{"compound": "Pd3AgZn4", "space_group": "Pmmm, No. 47", "method": "r2SCAN", "average Bader volume of Pd [Å^3]": 17.1, "average Bader volume of Ag [Å^3]": 16.8, "average Bader volume of Zn [Å^3]": 11.6}